With HSE06+D3(BJ), we obtain for S substituting for Cl (site 1 of 3) in Ru2Cl5Br (space group Amm2) (1 in 20) (remark: doubtful: it includes the strain energy of another functional's geometry) an energy of substitution of 0.81 eV.
With hybrid DFT (HSE06), we obtain for an In<sub>Ge</sub> center in ordered Sn<sub>0.4</sub>Ge<sub>0.2</sub>Si<sub>0.4</sub> (space group P-1) (site fraction 1/6) (remark: doubtful: it includes the strain energy of another functional's geometry) an energy of substitution of 0.52 eV.
With SevenNet-0 (machine-learned potential), we obtain for As substituting for N in Ba3Si6N2O12 (space group P-3) (1 in 4) an energy of substitution of 6.17 eV.
Calculations on a Ru<sub>Mo</sub> center in MoP (molybdenum phosphide) (space group P-6m2) (site fraction 1/27) with hybrid DFT (HSE06) (remark: doubtful) yield an energy of substitution of 0.76 eV.
Calculations on a Ta<sub>Nb</sub> center in NbWSi<sub>3</sub>C<sub>5</sub> (space group P3m1) (site fraction 1/4) with PET-OMat-S (machine-learned potential) yield an energy of substitution of -0.24 eV.
Calculations on a P<sub>Se</sub> center in a sheet of ZrSn<sub>2</sub>Se<sub>6</sub> (site fraction 1/24) with MS1 (remark: doubtful: it includes the strain energy of another functional's geometry) yield an energy of substitution of 2.01 eV.
Calculations on a Sn<sub>Pb</sub> center (next to 5 S and 1 Se) in Pb<sub>3</sub>S<sub>2</sub>Se (space group P4/mmm) (site fraction 1/12) with r2SCAN+rVV10 (remark: doubtful: it includes the strain energy of another functional's geometry) yield an energy of substitution of 0.46 eV.
With BEEF-vdW, we obtain for a Fe<sub>Mn</sub> center in TiW<sub>2</sub>Mn (space group F-43m) (site fraction 1/8) (remark: doubtful: it includes the strain energy of another functional's geometry) an energy of substitution of 0.16 eV.
With DFT (LDA), we obtain for a Cd<sub>Al</sub> center in MgAg<sub>6</sub>Al (space group P4/mmm) (site fraction 1/4) (remark: doubtful: it includes the strain energy of another functional's geometry) an energy of substitution of 0.23 eV.
With DFT (LDA), we obtain for a Br<sub>P</sub> center in orthorhombic black phosphorus (site fraction 1/24) (remark: doubtful: it includes the strain energy of another functional's geometry) an energy of substitution of 1.58 eV.
With SOGGA11, we obtain for a Hf<sub>Sc</sub> center in Sc<sub>2</sub>PdAu (space group P4/mmm) (site fraction 1/16) (remark: doubtful: it includes the strain energy of another functional's geometry) an energy of substitution of 0.41 eV.
Calculations on a Sn<sub>Ge</sub> center in LaPd<sub>2</sub>GeSb (space group Cmme) (site fraction 1/6) with DFT (r2SCAN) yield an energy of substitution of 0.17 eV.